Calculated properties

Formula & Case & Theory & Remark & Result \\
\hline
the reaction SiBrCH3* → CH3* + SiBr* on Mo(110) & - & rev-vdW-DF2 & not checked against measurements & ΔEr (each adsorbed species calculated separately) -0.82 eV \\
α-AlF3(01-12) at its fivefold site & ligand transfer F* + GeCl4 → Cl* + GeFCl3, which hands Cl to a top Al atom (originally bonded to 5 F), 1.92 nm² cell & HSE06-D3(BJ)//r²SCAN+rVV10 & not checked against measurements; the ligand ends on another atom & ΔE_reaction, most strongly bound state found to noninteracting products 1.38 eV \\
reaction BH3* + Cl* → BH2* + HCl* on Rh(211) precovered with 5.6 Cl per nm² & lateral cell area: 1.07 nm² & RPBE//rev-vdW-DF2 & not checked against measurements & ΔEr (each adsorbed species calculated separately) -0.17 eV \\
adsorbate-free, SrO-terminated (001) slab of tetragonal SrTiO3 & etch step SF4(g) → F (on 2 Sr) + F (on 3 Sr and 1 Ti) + SF2 (on 2 O and 2 Sr), with the surface's Ti-O, Sr-O and Sr-O parted (SF4 breaking its S-F bond), A = 1.21 nm² per surface cell & ωB97M-V//r²SCAN+rVV10 & not checked against measurements & reaction energy from the separated reactants to the product -4.74 eV \\
the reaction RhCl2* → RhCl* + Cl* on Al/Rh-terminated RhAl(110) precovered with 5.9 AlCl per nm² & 1.01 nm² cell & r²SCAN+rVV10//rev-vdW-DF2 & this method puts whole depositions too far uphill; the layer rearranges into a higher form than its reference, and a lower one may exist; an adsorbed state may be short-lived & ΔEr (each adsorbed species calculated separately) -2.77 eV \\
α-cristobalite SiO2(101) with 4.9 single Si-OH groups per nm² & reaction O-ZnMe* + O3 → O-Zn(OOOMe)* (oxidant's insertion; following O-H* + ZnMe2 → O-ZnMe* + CH4; the grafted Zn is bonded to one O of the surface), lateral cell area of 1.63 nm² & RPBE//r²SCAN+rVV10 & not checked against measurements & reaction energy relative to the separated reactants -1.62 eV \\
reaction H2O* + Cl* → HCl* + OH* on Al-terminated D023-ZrAl3(110) & - & r²SCAN+rVV10//rev-vdW-DF2 & not checked against measurements & ΔEr (each adsorbed species calculated separately) 0.53 eV \\
glassy Hf2Si2O5N2 & reaction Hf-N + HCl → Hf-Cl + H-N of one molecule with one Hf-N bond, single bond of length 2.12 Å chosen for a low saddle-point energy, nearest neighbours 3 O and 2 N for the attacked Hf, 1 Si and 2 Hf for the leaving N, angles to the bond at the latter 99° and 135° & r²SCAN+rVV10 & this method missed its lab check on reaction energies; a learned potential made the glass; the search is unsure in glasses with a metal; the attacked bond doesn't fully break & ΔE_rxn (vs. free molecule + empty glass, negative = favourable) -0.07 eV \\
H transfer from adsorbed C2H5 to the Si/Ti-terminated C54-TiSi2(131) surface (unit cell with a < b < c) to give CH3CH* and H* & - & r²SCAN+rVV10//rev-vdW-DF2 & not checked against measurements & ΔEr (each adsorbed species calculated separately) -0.05 eV \\
decomposition of adsorbed SiI2N(C(CH3)(NCH3))(CH3) to adsorbed SiIN(C(CH3)(NCH3))(CH3) and adsorbed I over the Co/Si-terminated (110) surface of CoSi2 & - & rev-vdW-DF2 & not checked against measurements & ΔEr (each adsorbed species calculated separately) -0.16 eV \\
IrF6* + B* -> IrF5* + BF* on Ir (100) & - & r²SCAN+rVV10//rev-vdW-DF2 & this method puts whole depositions too far uphill & ΔEr (each adsorbed species calculated separately) -2.72 eV \\
hydroxylated anatase TiO2(001) with 4.7 terminal OH/nm² & reaction O-H* + Ta(NMe2)5 → O-Ta(NMe2)4* + HNMe2 (first ligand exchange), lateral cell area of 1.28 nm² & r²SCAN+rVV10 & not checked against measurements & net reaction energy including product desorption, from separated reactants to separated products -1.13 eV; reaction energy ΔE, separated reactants → separated products, at the most favorable site found -1.59 eV; reaction energy excluding product desorption (separated reactants to adsorbed products) -1.96 eV; ΔE_des of the gaseous product 0.83 eV \\